PBEsol+D3 predicts that the neutral lithium interstitial in trigonal TlGeSbBr6 (P312) (27-atom cell) (remark: doubtful: the moment doesn't fit the electron count, so bands are partly filled on this k-mesh) has a net spin moment of the cell of 0.710 μB and a largest spin moment on one atom of 0.056 μB.
r2SCAN+SOC gives ruthenium substituting for copper in cubic red copper oxide (Pn-3m) (1 in 16) a net spin moment of the cell of 2.98 μB, a largest spin moment on one atom of 1.884 μB and a largest orbital moment on one atom, in size of 0.094 μB.
mBEEF predicts that a neutral astatine vacancy in cubic potassium astatide (Fm-3m) (32-atom cell) has a net spin moment of the cell of 1 μB and a largest spin moment on one atom of 0.007 μB.
r2SCAN meta-GGA gives gallium substituting for selenium (site 2 of 2) in triclinic BaSc2Se4O12 (P-1) (1 in 8) a net spin moment of the cell of 1 μB and a largest spin moment on one atom of 0.137 μB.
PBEsol+U gives a neutral Ar interstitial in Ba3FeO4 (R-3c) (32-atom cell) a net spin moment of the cell of 16 μB and a largest spin moment on one atom of 3.571 μB.
r2SCAN+rVV10 predicts that Co substituting for Mg in Mg2PN3 (Cmc21) (1 in 12) has a net spin moment of the cell of 3 μB and a largest spin moment on one atom of 2.447 μB.
r2SCAN meta-GGA gives Ta substituting for Cu in CuCNS (P63mc) (1 in 8) a net spin moment of the cell of 2 μB.
r2SCAN meta-GGA gives a neutral zinc vacancy in monoclinic ZnPVO5 (C2/c) (32-atom cell) a net spin moment of the cell of 6 μB and a largest spin moment on one atom of 1.273 μB.
r2SCAN+D3(BJ)-ATM predicts that the neutral copper interstitial in orthorhombic Ba3SiO (Pnma) (40-atom cell) (remark: doubtful) has a net spin moment of the cell of 0.000 μB and a largest spin moment on one atom of 0.000 μB.
DFT (PBEsol) gives nickel substituting for antimony (5-fold site) in stibnite diantimony trisulfide (Pnma) (1 in 16) a net spin moment of the cell of 1 μB and a largest spin moment on one atom of 0.542 μB.
rVV10 gives hafnium substituting for indium in tetragonal AgInSiSe4 (I-4) (1 in 5) a net spin moment of the cell of 0.925 μB and a largest spin moment on one atom of 0.400 μB.
r2SCAN meta-GGA predicts that palladium substituting for cobalt in cubic RuFeCoGa (F-43m) (1 in 8) (remark: doubtful: two programs disagree under PBEsol) has a net spin moment of the cell of 37.25 μB.
r2SCAN meta-GGA predicts that iron substituting for platinum in tetragonal ZrPtIn5 (P4/mmm) (1 in 4) (remark: doubtful) has a net spin moment of the cell of 1.657 μB.
r2SCAN meta-GGA gives zinc substituting for copper in monoclinic Ni3Cu (C2/m) (1 in 9) (remark: doubtful) a net spin moment of the cell of 17.76 μB.
DFT-LDA predicts that aluminum substituting for selenium (3-fold site) in monoclinic Bi2Se3O10 (C2/c) (1 in 6) has a net spin moment of the cell of 1 μB and a largest spin moment on one atom of 0.277 μB.
MS0 gives rhodium substituting for beryllium in B3 beryllium selenide (1 in 27) a net spin moment of the cell of 3.001 μB and a largest spin moment on one atom of 1.704 μB.
DFT-LDA gives phosphorus substituting for sulfur (site 2 of 2) in trigonal Ga3Se2S (P3m1) (1 in 6) (remark: doubtful) a net spin moment of the cell of 0.122 μB and a largest spin moment on one atom of 0.045 μB.
PBEsol+D3 gives a neutral Sr-on-Sn antisite in Sr6Sn2O (P21/c) (36-atom cell) (remark: doubtful: a missing or small moment may come from starting with too little spin, or none) a net spin moment of the cell of 0.000 μB and a largest spin moment on one atom of 0.000 μB.
r2SCAN meta-GGA predicts that a neutral native calcium interstitial in trigonal Ca3STe2 (P-3m1) (24-atom cell) (remark: doubtful) has a net spin moment of the cell of 0.341 μB and a largest spin moment on one atom of 0.056 μB.
HSE06 hybrid DFT predicts that Zr substituting for Ca in Sr5Ca (Pmmn) (1 in 4) (remark: doubtful) has a net spin moment of the cell of 4 μB.
RS-DDH gives sodium substituting for strontium in trigonal Sr3Al3Ge2SbO14 (P321) (1 in 6) a net spin moment of the cell of 1 μB and a largest spin moment on one atom of 0.234 μB.
vdW-DF-C09 predicts that antimony substituting for tellurium (next to 1 Ga and 2 In) in a sheet of In2Ga4Te3S3 (16.7% Sb) (remark: doubtful) has a net spin moment of the cell of 0.294 μB and a largest spin moment on one atom of 0.062 μB.
r2SCAN meta-GGA gives a neutral indium vacancy (site 2 of 2) in rhombohedral MnIn2GeO6 (R3) (40-atom cell) a net spin moment of the cell of 17 μB and a largest spin moment on one atom of 4.313 μB.
Hartree-Fock predicts that a neutral manganese vacancy in rhombohedral Mn3WO6 (R-3) (40-atom cell) (remark: not the ground state) has a net spin moment of the cell of 53 μB and a largest spin moment on one atom of 4.566 μB.
r2SCAN meta-GGA predicts that zinc substituting for copper in stannite-type copper cobalt germanium sulfide (1 in 8) (remark: not the ground state) has a net spin moment of the cell of 11 μB and a largest spin moment on one atom of 2.211 μB.
DFT (PBEsol) gives Si substituting for As in NaH4AsO5 (P21/m) (1 in 4) a net spin moment of the cell of 1 μB and a largest spin moment on one atom of 0.467 μB.
r2SCAN+rVV10 predicts that Cr substituting for V (next to 3 S and 3 Se) in V2Pt2S3Se5 (P1) (1 in 4) has a net spin moment of the cell of 5.003 μB and a largest spin moment on one atom of 2.789 μB.
DD-RSH-CAM gives a neutral gallium vacancy (site 4 of 5) in orthorhombic Ga5AlP3Sb3 (Pmm2) (24-atom cell) (remark: doubtful) a net spin moment of the cell of 0.500 μB and a largest spin moment on one atom of 0.078 μB.
PBEsol+SOC gives copper substituting for magnesium in orthorhombic MgLa2O4 (Cmce) (1 in 4) a net spin moment of the cell of 0.996 μB, a largest spin moment on one atom of 0.574 μB and a largest orbital moment on one atom, in size of 0.027 μB.
HSE06 hybrid DFT gives antimony substituting for selenium (site 2 of 5) in trigonal Cd4Zn4S3Se5 (P3m1) (1 in 15) (remark: doubtful) a net spin moment of the cell of 0.000 μB and a largest spin moment on one atom of 0.000 μB.
r2SCAN meta-GGA predicts that arsenic substituting for zinc in cubic zinc telluride (1 in 27) (remark: doubtful: the moment doesn't fit the electron count, so bands are partly filled on this k-mesh) has a net spin moment of the cell of 0.770 μB and a largest spin moment on one atom of 0.255 μB.
r2SCAN meta-GGA gives Zn25Fe2Se27 (I-4m2) (middle pair) a net spin moment of the cell of 8 μB and a largest spin moment on one atom of 3.438 μB.